Computed values

At the GGA-PBEsol level, the (100) facet of ordered PdGe0.5Si0.5 (space group P2_1) (4.9 Å thin film) shows a WF of 4.54 eV. At the GGA-PBEsol level, the (10-10) facet of Mo3ZrHf2N6 (space group P-62m) (4.4 Å thin film) shows a DOS near EF (about ±0.2 eV) of 0.657 states/eV per atom. At the HSE level, ScBaAsO5 (space group C2/c) shows a unit-cell edge length a of 7.186 Å, a unit cell dimension b of 9.594 Å and a lattice parameter c of 7.438 Å. According to r²SCAN, AlWTa2 (space group P4/mmm) has a unit-cell edge length a of 3.334 Å and a lattice parameter c of 6.038 Å.